Calculated properties

crystal  system  theory  remark  Ga 2p3/2 BE (vs. E$_{vac}$ of the adsorbate-free surface, one-point calibration to experiment) [eV]
hydroxylated β-Ga$_2$O$_3$(010) surface with 5.8 terminal and 5.8 bridging OH groups per nm²  Ga atom (in C4H10GaO; bonded to O and C, and to 2 O of the surface) of the adsorbed product of the step O-GaEt2* + N2O → O-GaEt(OEt)* + N2 (earlier: GaEt3 binds at O-H and loses Et as C2H6), coverage 0.73 per nm²  HSE06 ΔSCF on r2SCAN+rVV10 geometries  its lab check passed, but had no case like this; its calibration, in a metal, may not carry over; the product may have lower forms  1123.03
clean (110) surface of GaAs  surface Ga atom (bonded to 3 As, and to N of the adsorbate; 0.2 Å below the adsorbate-free surface's top heavy atom) beside intact adsorbed Ta(NMe2)5, coverage 0.74 per nm²  PBEsol ΔSCF on r2SCAN+rVV10 geometries  its lab check passed, but had no case like this; its calibration, in a metal, may not carry over  1121.47